Calculated properties

DFT-LDA gives Hf4AlC2As [P-6m2] a mean density of states in a window of roughly ±0.2 eV centred on E_F of 0.442 states/eV per atom.
DFT (PBEsol) gives AlB2-type manganese diboride [#191] a net magnetic moment μ of 0.0 μB per atom. Experimentally, it has a saturation moment per atom of 0.0833 μB (AlB2 type, bulk magnetic measurements).
EAM (force field) predicts that WPt [#51] has a mean atomic volume of 17 Å3/atom.
rVV10 predicts that SnSO [#18] has a mean density of states in a window of roughly ±0.4 eV centred on E_F of 0.107 states/eV per atom.
RPA@r2SCAN gives Li2HfP2 [#164] a ΔH_f of -1.0 eV/atom.
DFT-LDA predicts that ordered Mg0.25Zn0.75S0.5Se0.5 [#160] (-0.5% uniaxial strain along [0001]) has an energy relative to the unstrained structure of 0.170 meV atom⁻¹ and an applied uniaxial stress (σ > 0 for tension) of -0.512 GPa.
DFT (PBEsol) gives Al2GeS [I-42d] (-1% biaxial strain in the (110) plane) a mean atomic volume of 22 Å3/atom.
r2SCAN meta-GGA predicts that SrPtTeO6 [#149] has a harmonic mean of the directional hole effective masses of 3.195 mₑ.